tetragonal TiMo8(110) surface (I4/mmm, No. 139), t_film = 13.3 Å / GGA-PBEsol / work function 4.63 eV
orthorhombic InSn(001) surface (Pmmn, No. 59), t_film = 20.1 Å / HSE06 / work function 4.12 eV
orthorhombic HfTi2O(100) surface (Cmmm, No. 65), t_film = 6.9 Å / GGA-PBEsol / work function 3.98 eV
ScCoGe, (10-10) surface slab, ~11 Å thick, indexed on the ordered crystal's axes / GGA-PBEsol / work function 3.68 eV